Simulation summary

compound & symmetry & case & method & result \\
\hline
ordered In$_{0.5}$Ga$_{0.5}$O & #160 & - & HSE06+D3 & formation energy -1.34 eV/atom \\
MoN$_2$Ti & #59 & - & r2SCAN & ρ 7.39 g/cm3; energy relative to competing phases 51 meV per atom; cohesive energy per atom 6.17 eV/atom; electronic DOS g(E$_F$) 0.17 per eV per atom \\
AlZr6N4 & Cmcm & - & r2SCAN & magnetic moment 0.00 μ_B/atom \\
K4Zn7Sn6Sb10 & R3m & - & HSE06 & V/N 30.2 Å^3/atom \\
Mg2SnS4 & P2/m & temperature: 300 & Boltzmann equation in r²SCAN+rVV10 & average lattice thermal conductivity at 300 K from the Boltzmann transport equation with r2SCAN 2.56 W/mK; vdW-corrected r2SCAN phonon thermal conductivity κ$_{ph}$ in the direction of poorest heat conduction at 300 K 1.37 W/mK; κ$_L$,max/κ$_L$,min (r2SCAN+vdW, 300 K) 3; mean relative phonon linewidth at 300 K (dispersion-corrected r2SCAN) 2.6 %; fraction of the phonon thermal conductivity carried by interband tunneling at 300 K (r2SCAN BTE) 16.92 % \\
PtI2 & Pmna & - & r2SCAN & bulk elastic modulus 7 GPa \\
α-INZr & - & temperature: 900, bands: hse06, carriers: electrons, doping: 18 & r²SCAN's bands fitted to HSE06's (without spin-orbit coupling) & HSE06 bandgap used in the calculation 2.16 eV \\
F$_3$K$_2$MoNaO$_3$ & #146 & - & r²SCAN+rVV10 & magnetic moment 0.00 μ_B/atom \\